Crystal  System  Functional  Remark  Ligand-uptake reaction energy [eV]
fluorinated m-HfO$_2$($\bar{1}$11) with 18.3 F/nm²  reaction Hf(NMe2)3* + F* + Ga(NMe2)3(g) → Hf(NMe2)4* + GaF(NMe2)2(g) at a top Hf atom (originally bonded to 6 F; already out on the surface, 6.3 Å from its lattice site), with surface reconstruction, 1.31 nm² surface cell  ωB97M-V//r2SCAN+rVV10  not checked against measurements; includes a rearrangement of the surface; the surface has many rebuilt forms, and lower ones may exist; the surface is metastable, as it has a lower form  -0.13
α-AlF3(11-20)  reaction AlI2* + F* + SiI4(g) → AlI3* + SiFI3(g) at a top Al atom (originally bonded to 5 F), 1.39 nm² cell  ωB97M-V//r2SCAN+rVV10  not checked against measurements; a state may be metastable  0.68